Au7K4Ge2 in R-3m, substitutional gallium impurity at the germanium site (Ga_Ge), 1 out of 4
functional: r²SCAN
density of states within about 0.4 eV of the Fermi energy: 0.231 states/eV per atom

Rh3Ga4 in R-3m, Ir substituting for Rh (14-fold site), 1 in 12
functional: r²SCAN
density of states within about 0.4 eV of the Fermi energy: 0.413 states/eV per atom

CoRu3Sc4 in I4/mmm, neutral hydrogen interstitial (H_i), 32-atom simulation cell
functional: r²SCAN+rVV10+SOC
density of states within about 0.4 eV of the Fermi energy: 0.699 states/eV per atom

BiAu3Ca2 in P6/mmm, substitutional titanium impurity at the calcium site (Ti_Ca) (next to 12 Au and 2 Ca), 1 out of 12
functional: DFT-LDA
remark: doubtful
density of states within about 0.4 eV of the Fermi energy: 0.401 states/eV per atom
total spin moment per cell: 0.401 Bohr magnetons

Ga2Pd4YCa in P-6m2, neutral yttrium antisite on the gallium site (Y_Ga), 32-atom simulation cell
functional: vdW-DF3-opt1
density of states within about 0.4 eV of the Fermi energy: 0.501 states/eV per atom

ZnSc3O in Pm-3m, neutral vacant zinc site (Va_Zn), 40-atom simulation cell
functional: r²SCAN
density of states within about 0.4 eV of the Fermi energy: 0.629 states/eV per atom

Co4HfY in F-43m, substitutional lutetium impurity at the yttrium site (Lu_Y), 1 out of 4
functional: MS0
density of states within about 0.4 eV of the Fermi energy: 0.582 states/eV per atom
DOS spin polarization near EF: 8.25 %
total spin moment per cell: 13.55 Bohr magnetons
max. atomic spin moment ms: 1.069 Bohr magnetons

Ga4Pt2RhBa in R-3m, neutral vacant rhodium site (Va_Rh), 32-atom simulation cell
functional: GGA-PBEsol
density of states within about 0.4 eV of the Fermi energy: 0.416 states/eV per atom